| Formula | Case | Theory | Remark | Optical relative permittivity parallel to a | High-frequency dielectric constant along b | ε∞ (E ∥ c) |
|---|---|---|---|---|---|---|
| Sn-doped rutile TiO2 (2 Sn replacing Ti in 8 formula units) | disorder modeled by one unstressed quasirandom cell, P1 space group, ideal rutile frame with b ≥ a | LDA | the same calculation in PBEsol on the r2SCAN+rVV10 structure missed its lab check | 6.42 | 6.41 | 7.43 |
| Ruddlesden-Popper Ca2ZrO4 | stress-free, space group Pbca, the ideal Ruddlesden-Popper cell's axes a ≤ b | LDA | the same calculation in PBEsol on the r2SCAN+rVV10 structure missed its lab check | 4.23 | 4.23 | 4.12 |